| crystal | space group | functional | remark | result |
|---|---|---|---|---|
| monoclinic Ca2Au2Ag2SiGe3 | C2 | r²SCAN | - | crystal density 7.791 g/cc; average nearest-neighbor distance 2.622 angstrom; unit cell dimension a 6.132 angstrom; lattice parameter b 10.58 angstrom; unit-cell parameter c 6.149 angstrom; β angle of the conventional unit cell 90.01 ° |
| orthorhombic Hf2Ti2In | Immm | LDA | doubtful: it includes the strain energy of another functional's geometry | formation energy referenced to the Immm phases of Ti4In and Hf4In -0.353 meV/atom |